Calculated properties

Compound & Symmetry & Functional & Result \\
\hline
Ti2CuAl3(10-11) slab & R-3m & DFT-r2SCAN & surface energy γ 1.7 J/m^2 \\
MoAs2S & P-1 & DFT-r2SCAN & E_f -0.4 eV per atom \\